Simulation summary

According to r²SCAN+rVV10//rev-vdW-DF2, an adlayer of CN on Mo/N-terminated β-Mo2N(001) (1.08 nm² cell) (remark: not checked against measurements) has an adlayer energy of formation normalized per adsorbate, 0.9 adsorbates per nm², reference gases CH4, NH3 and H2 of 1.30 eV, an adlayer energy of formation normalized per adsorbate, 1.9 adsorbates per nm², reference gases CH4, NH3 and H2 of 1.34 eV, an adlayer energy of formation normalized per adsorbate, 3.7 adsorbates per nm², reference gases CH4, NH3 and H2 of 1.40 eV, an adlayer energy of formation normalized per adsorbate, 5.6 adsorbates per nm², reference gases CH4, NH3 and H2 of 1.65 eV, an adlayer energy of formation normalized per adsorbate, 7.4 adsorbates per nm², reference gases CH4, NH3 and H2 of 2.04 eV and an adlayer energy of formation normalized per adsorbate, 8.3 adsorbates per nm², reference gases CH4, NH3 and H2 of 2.22 eV.

According to rev-vdW-DF2, C adlayer on the mixed Al/Rh-terminated RhAl(110) surface (1.01 nm² surface supercell) (remark: not checked against measurements; the surface itself rearranges; at best metastable in rev-vdW-DF2; lies above a mixture of thinner and denser layers in rev-vdW-DF2) has a mean energy of formation per adsorbate from CH4(g) and H2(g) at 8.9 per nm² of 3.41 eV.